Task: estimate the GFN1-xTB (tight binding) result for Ti$_{2}$Ge$_{5}$C$_{7}$ (No. 160) (biaxially strained by -1.2% in the (0001) plane).
Answer: E(ε) − E(0) 3.834 meV/atom and average in-plane stress (tensile positive) -4.295 GPa

Task: estimate the B3PW91 result for LiSr$_{2}$AuO$_{4}$ (No. 123).
Answer: calculated minimum direct band gap 3.234 eV